r2SCAN+U shifted to the HSE06 gap gives Li3MnSiO4(CO3) in P21/m a refractive index at 589 nm (at 47° from a) of 1.68, a refractive index at 589 nm (along b) of 1.74 and a refractive index at 589 nm (at 43° from c) of 1.79.

r2SCAN shifted to the HSE06 gap gives Li2PbGeO4 in Pmn21 a refractive index at 589 nm (along a) of 2.05, a refractive index at 589 nm (along b) of 2.04 and a refractive index at 589 nm (along c) of 2.03.

r2SCAN shifted to the HSE06 gap gives ZrCeCa2P4 in P2/m, monoclinic a refractive index at 589 nm (along a) of 3.10, a refractive index at 589 nm (along b) of 3.32 and a refractive index at 589 nm (perpendicular to the ab plane) of 3.17.

r2SCAN shifted to the HSE06 gap predicts that BiZn2O2(PO4) in Pnma has a refractive index at 589 nm (along a) of 1.90, a refractive index at 589 nm (along b) of 1.98 and a refractive index at 589 nm (along c) of 1.96.

r2SCAN+rVV10 shifted to the HSE06 gap predicts that C7H4AgNO5 in P21/c has a refractive index at 589 nm (at 28° from a) of 1.63, a refractive index at 589 nm (along b) of 2.13 and a refractive index at 589 nm (at 52° from c) of 2.19.

r2SCAN+U shifted to the HSE06 gap gives FeCaNa2Cl6 in P1, triclinic a refractive index at 589 nm (at 63° from c) of 1.71, a refractive index at 589 nm (at 30° from b) of 1.71 and a refractive index at 589 nm (at 23° from a) of 1.72.

r2SCAN+rVV10 shifted to the HSE06 gap predicts that CsHTe in Amm2, orthorhombic has a refractive index at 589 nm (along a) of 2.98, a refractive index at 589 nm (along b) of 2.01 and a refractive index at 589 nm (along c) of 1.98.

r2SCAN+rVV10 shifted to the HSE06 gap gives C6H7N3OS in P-1, triclinic a refractive index at 589 nm (at 18° from a) of 1.67, a refractive index at 589 nm (at 6° from b) of 2.15 and a refractive index at 589 nm (at 39° from c) of 2.34.

r2SCAN+rVV10 shifted to the HSE06 gap predicts that C3H6N2O in I41/a has a refractive index at 589 nm (across c) of 1.62 and a refractive index at 589 nm (along c) of 1.75.

r2SCAN+rVV10 shifted to the HSE06 gap gives Ag2CaTe2 in P-3m1, trigonal a refractive index at 589 nm (across c) of 3.12 and a refractive index at 589 nm (along c) of 3.47.

r2SCAN shifted to the HSE06 gap gives Cu2F5 in P-1, triclinic a refractive index at 589 nm (at 42° from c) of 1.90, a refractive index at 589 nm (at 45° from a) of 2.15 and a refractive index at 589 nm (at 33° from b) of 2.38.

r2SCAN shifted to the HSE06 gap gives Pt2HfO6 in P-31m a refractive index at 589 nm (across c) of 2.66 and a refractive index at 589 nm (along c) of 2.47.

r2SCAN+U shifted to the HSE06 gap gives Na2VSO4F3 in P-1, triclinic a refractive index at 589 nm (at 52° from c) of 1.53, a refractive index at 589 nm (at 37° from a) of 1.55 and a refractive index at 589 nm (at 43° from b) of 1.57.

r2SCAN+U shifted to the HSE06 gap predicts that CsMnN3O6 in R3, rhombohedral has a refractive index at 589 nm (across c) of 1.77 and a refractive index at 589 nm (along c) of 1.73.

r2SCAN shifted to the HSE06 gap predicts that K3Na2InO4 in P21/c has a refractive index at 589 nm (perpendicular to the bc plane) of 1.73, a refractive index at 589 nm (along b) of 1.73 and a refractive index at 589 nm (along c) of 1.74.

r2SCAN+U shifted to the HSE06 gap predicts that NaSn2MoF8 in P-1 has a refractive index at 589 nm (at 24° from a) of 1.70, a refractive index at 589 nm (at 45° from c) of 1.74 and a refractive index at 589 nm (at 54° from b) of 1.75.

r2SCAN+rVV10 shifted to the HSE06 gap predicts that Au6TlCs3S5 in P31m, trigonal has a refractive index at 589 nm (across c) of 2.48 and a refractive index at 589 nm (along c) of 2.25.

r2SCAN shifted to the HSE06 gap predicts that NbYON2 in Pmc21, orthorhombic has a refractive index at 589 nm (along a) of 3.39, a refractive index at 589 nm (along b) of 2.97 and a refractive index at 589 nm (along c) of 3.14.

r2SCAN+U shifted to the HSE06 gap predicts that yttrium manganate in P63cm, hexagonal has a refractive index at 589 nm (across c) of 2.17 and a refractive index at 589 nm (along c) of 2.20. When YMnO3 (P63cm) is measured, the refractive index is 4 (hexagonal, far infrared, 15 to 50 cm-1, far-infrared transmission).

r2SCAN+rVV10 shifted to the HSE06 gap predicts that Cd4KAsP2 in R-3m, rhombohedral has a refractive index at 589 nm (across c) of 4.66 and a refractive index at 589 nm (along c) of 4.18.

r2SCAN shifted to the HSE06 gap predicts that CeNa2Cs2O4 in C2/m, monoclinic has a refractive index at 589 nm (at 11° from c) of 1.85, a refractive index at 589 nm (along b) of 1.92 and a refractive index at 589 nm (at 31° from a) of 1.93.

r2SCAN shifted to the HSE06 gap gives CuSc2SbO6 in R3 a refractive index at 589 nm (across c) of 2.14 and a refractive index at 589 nm (along c) of 2.07.

r2SCAN+U shifted to the HSE06 gap gives Co3Li5O8 in C2/m, monoclinic a refractive index at 589 nm (at 37° from c) of 2.42, a refractive index at 589 nm (along b) of 2.75 and a refractive index at 589 nm (at 18° from a) of 3.09.

r2SCAN+U shifted to the HSE06 gap gives RhNiCa2O6 in P21/c, monoclinic a refractive index at 589 nm (along b) of 2.60, a refractive index at 589 nm (nearly perpendicular to the bc plane) of 2.95 and a refractive index at 589 nm (at 4° from c) of 2.91.

r2SCAN+U shifted to the HSE06 gap gives HfMnSr2O6 in P4/mmm, tetragonal a refractive index at 589 nm (across c) of 2.95 and a refractive index at 589 nm (along c) of 2.33.

r2SCAN+rVV10 shifted to the HSE06 gap predicts that Zn3PCl3 in Pm, monoclinic has a refractive index at 589 nm (at 27° from c) of 2.08, a refractive index at 589 nm (at 26° from a) of 2.10 and a refractive index at 589 nm (along b) of 2.13.

r2SCAN+U shifted to the HSE06 gap predicts that SrWF6 in R-3 has a refractive index at 589 nm (across c) of 1.50 and a refractive index at 589 nm (along c) of 1.53.

r2SCAN+rVV10 shifted to the HSE06 gap gives C16H12Cl3NO3 in P-1, triclinic a refractive index at 589 nm (at 47° from c) of 1.64, a refractive index at 589 nm (at 58° from b) of 1.83 and a refractive index at 589 nm (at 33° from a) of 1.94.

r2SCAN+rVV10 shifted to the HSE06 gap predicts that ScBa3P3 in P21/c, monoclinic has a refractive index at 589 nm (at 33° from c) of 3.17, a refractive index at 589 nm (at 39° from a) of 3.46 and a refractive index at 589 nm (along b) of 3.72.

r2SCAN+rVV10 shifted to the HSE06 gap gives niobium oxide trifluoride in Cmcm, orthorhombic a refractive index at 589 nm (along a) of 1.82, a refractive index at 589 nm (along b) of 1.86 and a refractive index at 589 nm (along c) of 2.00.

r2SCAN+rVV10 shifted to the HSE06 gap gives Zn(IO3)2·2H2O in P-1, triclinic a refractive index at 589 nm (at 15° from a) of 1.80, a refractive index at 589 nm (nearly perpendicular to the ab plane) of 1.98 and a refractive index at 589 nm (at 9° from b) of 2.02.

r2SCAN shifted to the HSE06 gap gives BaTi(PO4)2 in C2/m a refractive index at 589 nm (at 24° from c) of 1.79, a refractive index at 589 nm (along b) of 1.80 and a refractive index at 589 nm (at 28° from a) of 1.86.